Simulation summary

Compound & Case & Method & Remark & Result \\
\hline
rearranged form of amorphous HfO2 with F, then modified (O replaced by 2 F: 5.0 per nm²) & recoil ejection of HfF5 from the surface, outward normal recoil on the HfF₅ moiety as a whole, bridging ligands shared with neighbours included, surface coordination 2 Hf-F/4 F-Hf, Hf 1.82 Å down from the highest atom, 1.19 nm² surface cell, 0 K & PBEsol on r²SCAN geometries & not checked against measurements; a learned potential made the glass & energy cost of removing a neutral HfF₅ group with both fragment and surface held rigid 13.46 eV \\
initially bare Si(100), with buckled dimers (p(2×2)), then modified (added HCl: 1.7 per nm²) & recoil ejection of SiCl from the surface, kick along the outward normal to the group SiCl as a whole, which has 3 Si-Si bonds to the surface and whose Si lies 1.94 Å below the highest atom, 1.18 nm² cell at 0 K & r²SCAN+rVV10 on r²SCAN geometries & the same calculation in r2SCAN missed its lab check on differences between elements' cohesive energies & energy cost of removing a neutral SiCl group with both fragment and surface held rigid 6.37 eV \\
clean Al(110) surface after addition of 8.9 Br/nm² & recoil ejection of Br from the surface, primary knock-on atom Br in the topmost position, 1 Br–Al bond to the slab, directed along the normal toward vacuum, 0.90 nm² cell, 0 K & RPBE on r²SCAN geometries & the same calculation in r2SCAN missed its lab check on differences between elements' cohesive energies & energy cost of removing a neutral bromine atom with all atomic positions fixed 3.91 eV \\
reconstructed OH-terminated a-Al₂O₃ surface & recoil ejection of H from the surface, primary knock-on atom H in the topmost position, 1 H–O bond to the slab, directed along the normal toward vacuum, 1.11 nm² cell, 0 K & r²SCAN+rVV10 on r²SCAN geometries & not checked against measurements; a learned potential made the glass & energy cost of removing a neutral hydrogen atom with all atomic positions fixed 5.53 eV \\
clean Cu(111) surface after addition of 1.5 O/nm² & recoil ejection of Cu from the surface, outward normal recoil of Cu (9 Cu-Cu, 1 Cu-O surface bonds, depth 1.09 Å below the top atom), cell area 0.66 nm², 0 K & DFT-r2SCAN & this method missed its lab check on differences between elements' cohesive energies & energy cost of removing a neutral copper atom with all atomic positions fixed 5.18 eV \\
clean Mo(110) surface after addition of 14.3 F/nm² & recoil ejection of F from the surface, 0.84 nm² slab at 0 K, outermost F launched along the outward normal, 2 bonds to substrate Mo & DFT-r2SCAN & this method missed its lab check on differences between elements' cohesive energies & energy cost of removing a neutral fluorine atom with all atomic positions fixed 5.15 eV \\
reconstructed amorphous SiO₂ surface with free OH, with 0.7 HCl/nm² added & recoil ejection of Cl from the surface, Cl atom 0.33 Å below the topmost atom, with 1 Cl-Si bond to the surface, recoil along the outward surface normal, 1.45 nm² cell, 0 K & HSE06 on r²SCAN geometries & not checked against measurements; a learned potential made the glass & energy cost of removing a neutral chlorine atom with all atomic positions fixed 5.02 eV \\